Computed values

| Compound | System | Functional | Remark | ΔH_298 with respect to the isolated reactants [kJ mol⁻¹] |
|---|---|---|---|---|
| reactant complex of the gas-phase abstraction Ni(EtCp)2 + OH → Ni(cyclo[C(CHCH3)CHCHCHCH])(EtCp) + H2O | doublet | PW6B95-D3(BJ)//ωB97X-D3(BJ) | not checked against measurements | -103.8 |
| product complex of the gas-phase protolysis Sc(N(CH3)2)3 + HCl → Sc(N(CH3)2)2Cl + HN(CH3)2 | singlet | r2SCAN-D4//ωB97X-D3(BJ) | not checked against measurements | -261.2 |
| pre-reaction adduct for gas-phase formation of MoH(O)F3 and SiF(NH2)3 from MoOF4 and SiH(NH2)3 | singlet; second reactant: a molecular model of a hydride on nitride; surface modeled: silicon nitride | ωB97M-V//ωB97X-D3(BJ) | not checked against measurements | -92.0 |
| reactant-side complex (gas-phase protolysis, MoO2Cl2 + CH3OH → MoO2(CH3O)Cl + HCl) | singlet | PW6B95-D3(BJ)//ωB97X-D3(BJ) | not checked against measurements | -42.3 |
| product complex for the gas-phase silylation reaction NbI5 + Si2H6 → Nb(SiH3)I4 + SiH3I | singlet | ωB97M-V//ωB97X-D3(BJ) | not checked against measurements | -26.7 |
| entrance-channel complex of the gas-phase PtCl2(CO)2 + SiCl3 → PtCl(CO)2 + SiCl4 abstraction | doublet | PW6B95-D3(BJ)//ωB97X-D3(BJ) | not checked against measurements; strong spin-orbit coupling is left out | -67.7 |
| reactant-side complex (gas-phase protolysis, TiBr4 + N2H4 → Ti(NH2NH)Br3 + HBr) | singlet | PW6B95-D3(BJ)//ωB97X-D3(BJ) | not checked against measurements | -81.8 |
| the product complex of the gas-phase ligand exchange SiF4 + Al(CH3)3 → SiF3CH3 + Al(CH3)2F | singlet | PBE0-D3(BJ)//ωB97X-D3(BJ) | not checked against measurements | -112.7 |
| prereaction complex for the ligand exchange MoOF4(g) + AlH3(g) → MoH(O)F3(g) + AlH2F(g) | singlet | PW6B95-D3(BJ)//ωB97X-D3(BJ) | not checked against measurements | -59.8 |
| reactant complex of the gas-phase oxidative addition Ir(acac)(cod) + HCl → IrH(acac)(cod)Cl | singlet; acac: acetylacetonate, cod: 1,5-cyclooctadiene | r2SCAN-D4//ωB97X-D3(BJ) | not checked against measurements | -46.2 |
| the product complex of the gas-phase ligand exchange AlF3 + AlI3 → AlF2I + AlFI2 | singlet | r2SCAN-D4//ωB97X-D3(BJ) | not checked against measurements | -184.5 |
| reactant complex of the gas-phase reaction Hf(CH3O)3Cp + SiH(OSiH3)3 → Hf(Si(OSiH3)3)(CH3O)2Cp + CH3OH | singlet; second reactant: a molecular model of a hydride; surface modeled: silica | r2SCAN-D4//ωB97X-D3(BJ) | not checked against measurements | -47.2 |